Simulation summary

| Formula | Symmetry | System | Theory | Result |
|---|---|---|---|---|
| demicheleite-(Br) (bismuth sulfobromide) | Pnma, #62 | +3% equibiaxial strain in (100) | GLLB-SC | direction-averaged hole mass mh (harmonic mean) 0.995 m_e |
| Pb2HfTiO6 | P4mm | - | PBEsol | direction-averaged hole mass mh (harmonic mean) 0.511 m_e; Voigt–Reuss–Hill shear modulus 51.57 GPa; aggregate Young's modulus Y (VRH) 136.7 GPa; C11 266.7 GPa; C12 92.08 GPa |